Compound & Symmetry & Functional & Remark & Excess enthalpy over a mechanical mixture of R-3m NaPH$_{6}$ and R-3m NaAsH$_{6}$ [meV atom⁻¹] \\
\hline
Na3AsP2H18 & P-3m1 & WC & doubtful: it includes the strain energy of another functional's geometry & 2.609 \\